a parallel bilayer of InSe sliding from AbbA BccB to AbbA CaaC stacking (at -4% biaxial strain, sites lettered from the bottom, anions in capitals) was studied in LDA (remark: not checked against measurements), where its energy of a shear domain wall (Frenkel-Kontorova model) equals 0.628 eV/nm, its energy of a tensile domain wall (Frenkel-Kontorova model) equals 1.108 eV/nm and its width of a tensile domain wall (Frenkel-Kontorova model) equals 6.65 nm.

Within optB86b-vdW, monolayer α-In2Se3 (tetrahedral side up) sliding over monolayer α-In2Se3 (tetrahedral side down) from the AbBcA BaCcB to the AbBcA CbAaC configuration (biaxial strain of +2%, stacking sequence read from the bottom up, capital letters denote anions) (remark: not checked against measurements; sensitive to the choice of valence shells) is found to have an energy of a shear domain wall (Frenkel-Kontorova model) of 0.702 eV/nm, an energy of a tensile domain wall (Frenkel-Kontorova model) of 1.258 eV/nm and a width of a tensile domain wall (Frenkel-Kontorova model) of 5.25 nm.

Within rev-vdW-DF2, an R-type MoS2 homobilayer switching from AbA BcB to AbA CaC stacking by interlayer sliding (compressed along the stacking direction at 8 GPa, stacking written bottom first, anions in caps) (remark: not checked against measurements; sensitive to the choice of valence shells) is found to have an energy of a shear domain wall (Frenkel-Kontorova model) of 1.836 eV/nm, an energy of a tensile domain wall (Frenkel-Kontorova model) of 2.966 eV/nm and a width of a tensile domain wall (Frenkel-Kontorova model) of 3.20 nm.

Within LDA, 2L H-MoTe2 (parallel, AbA BcB → AbA CaC sliding) (compressed along the stacking direction at 0.5 GPa, stacking written bottom first, anions in caps) (remark: not checked against measurements) is found to have an energy of a shear domain wall (Frenkel-Kontorova model) of 1.156 eV/nm, an energy of a tensile domain wall (Frenkel-Kontorova model) of 1.839 eV/nm and a width of a tensile domain wall (Frenkel-Kontorova model) of 4.41 nm.

Within r2SCAN+rVV10, antiparallel bilayer SnS2 sliding from AbC AcB to AbC BaC stacking (biaxial strain of +2%, stacking sequence read from the bottom up, capital letters denote anions) (remark: not checked against measurements) is found to have an energy of a shear domain wall (Frenkel-Kontorova model) of 0.735 eV/nm, an energy of a tensile domain wall (Frenkel-Kontorova model) of 1.185 eV/nm and a width of a tensile domain wall (Frenkel-Kontorova model) of 5.69 nm.

antiparallel bilayer ZrSe2 sliding from AbC AcB to AbC BaC stacking (compressed along the stacking direction at 2 GPa, stacking written bottom first, anions in caps) was studied in r2SCAN+rVV10 (remark: not checked against measurements), where its energy of a shear domain wall (Frenkel-Kontorova model) equals 0.887 eV/nm, its energy of a tensile domain wall (Frenkel-Kontorova model) equals 1.394 eV/nm and its width of a tensile domain wall (Frenkel-Kontorova model) equals 5.18 nm.

an R-type WSe2 homobilayer switching from AbA BcB to AbA CaC stacking by interlayer sliding (stacking sequence read from the bottom up, capital letters denote anions) was studied in LDA (remark: not checked against measurements), where its energy of a shear domain wall (Frenkel-Kontorova model) equals 1.058 eV/nm, its energy of a tensile domain wall (Frenkel-Kontorova model) equals 1.648 eV/nm and its width of a tensile domain wall (Frenkel-Kontorova model) equals 6.02 nm.

an R-type WS2 homobilayer switching from AbA BcB to AbA CaC stacking by interlayer sliding (biaxial strain of -4%, stacking sequence read from the bottom up, capital letters denote anions) was studied in LDA (remark: not checked against measurements), where its energy of a shear domain wall (Frenkel-Kontorova model) equals 1.174 eV/nm, its energy of a tensile domain wall (Frenkel-Kontorova model) equals 1.845 eV/nm and its width of a tensile domain wall (Frenkel-Kontorova model) equals 7.36 nm.

a bilayer of WSSe (Se-W-S from the bottom) on WSSe (S-W-Se from the bottom) sliding from AbA BcB to AbA CaC stacking (sites lettered from the bottom, anions in capitals) was studied in rev-vdW-DF2 (remark: not checked against measurements; sensitive to the choice of valence shells), where its energy of a shear domain wall (Frenkel-Kontorova model) equals 0.927 eV/nm, its energy of a tensile domain wall (Frenkel-Kontorova model) equals 1.459 eV/nm and its width of a tensile domain wall (Frenkel-Kontorova model) equals 6.85 nm.

Within r2SCAN+rVV10, antiparallel bilayer HfSe2 sliding from AbC AcB to AbC BaC stacking (biaxial strain of +4%, stacking sequence read from the bottom up, capital letters denote anions) (remark: not checked against measurements) is found to have an energy of a shear domain wall (Frenkel-Kontorova model) of 0.643 eV/nm, an energy of a tensile domain wall (Frenkel-Kontorova model) of 0.963 eV/nm and a width of a tensile domain wall (Frenkel-Kontorova model) of 6.75 nm.

antiparallel bilayer PtSe2 sliding from AbC AcB to AbC BaC stacking (compressed along the stacking direction at 8 GPa, stacking written bottom first, anions in caps) was studied in rev-vdW-DF2 (remark: not checked against measurements; sensitive to the choice of valence shells), where its energy of a shear domain wall (Frenkel-Kontorova model) equals 1.626 eV/nm, its energy of a tensile domain wall (Frenkel-Kontorova model) equals 2.707 eV/nm and its width of a tensile domain wall (Frenkel-Kontorova model) equals 2.50 nm.

antiparallel bilayer PtS2 sliding from AbC AcB to AbC BaC stacking (biaxial strain of +4%, stacking sequence read from the bottom up, capital letters denote anions) was studied in r2SCAN+rVV10 (remark: not checked against measurements), where its energy of a shear domain wall (Frenkel-Kontorova model) equals 1.014 eV/nm, its energy of a tensile domain wall (Frenkel-Kontorova model) equals 1.571 eV/nm and its width of a tensile domain wall (Frenkel-Kontorova model) equals 5.00 nm.